At the r2SCAN ΔSCF on HSE06 geometries level, an As atom (bonded to 1 Ga at 2.42 Å, 2 Al at 2.45 to 2.63 Å and 1 In at 2.63 Å; 3.7 Å from the defect's centre; 1.0 Å into the In0.5Ga0.5As from the interface) at a regular As-As bond with added F (charge -1; 0.2 Å into the In0.5Ga0.5As from the interface) in a stack of Al2O3/As-terminated In0.5Ga0.5As(001) (remark: atoms' shifts narrowly missed their lab check; one small model of the interface; the alloy is an ordered stand-in; the passivant doesn't stay bonded at the defect) shows an As 3d binding energy shift referenced to the average in the interior of defect-free In0.5Ga0.5As of -0.70 eV.